- Na3OsH7 (P42/mnm): r²SCAN bulk over shear modulus 1.64, longitudinal sound speed 3.92 km/s, transverse sound speed 2.27 km/s, mean sound speed 2.52 km/s, Debye temperature 340 K, minimum lattice thermal conductivity 0.97 W/(m K)
- Co2F5 (Cc, no. 9): r²SCAN+U bulk over shear modulus 2.05, longitudinal sound speed 4.82 km/s, transverse sound speed 2.62 km/s, mean sound speed 2.92 km/s, Debye temperature 384 K, minimum lattice thermal conductivity 1.1 W/(m K)
- Ca4AuZn3 (Pmm2, no. 25): r²SCAN (remark: metallic, and in good metals electrons carry most of the heat) bulk over shear modulus 2.35, longitudinal sound speed 3.71 km/s, transverse sound speed 1.93 km/s, mean sound speed 2.16 km/s, Debye temperature 218 K, minimum lattice thermal conductivity 0.48 W/(m K)
- BaCa(SeO4)2 (R-3, no. 148): r²SCAN bulk over shear modulus 1.99, longitudinal sound speed 4.32 km/s, transverse sound speed 2.37 km/s, mean sound speed 2.64 km/s, Debye temperature 319 K, minimum lattice thermal conductivity 0.83 W/(m K)